DFT results

Calculations on Al on C's site next to interstitial C in C (Fd-3m) (charge 0, spin 1/2, about C1 symmetry, nucleus: C with 4 C at 1.49 to 1.55 Å, 2.24 Å from the atom with the most spin) with r2SCAN on HSE06 geometries (remark: in a test radical the isotropic part was over 25% off the all-electron value) yield an isotropic ¹³C hyperfine coupling a of 36.4 MHz and an axial ¹³C hyperfine coupling b (A∥ = a + 2b) of 4.04 MHz.
Calculations on Mg on Si's site next to vanadium (V, which isn't a vacancy) on Si's site in 4H-SiC (P63mc) (4H polytype, charge 0, spin 1/2, on the hexagonal site of Si and the quasi-cubic site of Si, about C1 symmetry, nucleus: C with 4 Si at 1.88 to 1.90 Å, 2.89 Å from the atom with the most spin) with DD-PBE0 on HSE06 geometries yield an isotropic ¹³C hyperfine coupling a of 10.6 MHz, an axial ¹³C hyperfine coupling b (A∥ = a + 2b) of 9.37 MHz and a net spin on the atom (in its Voronoi cell) of 0.082 electrons.